Computed values

[PBEsol] Si: the Si(001) surface with 1 As, 2 B and 1 H added, structure cdbd0b: energy from the start = -2.33 eV